Simulation summary

## SrCaS2 (space group P4/nmm), at 600 K
r²SCAN+rVV10 results
cubic forces at classical thermal displacements percent of harmonic: 23
four phonon percent of heat carrying phonons scattering: 15
tunnelling percent of conductivity: 4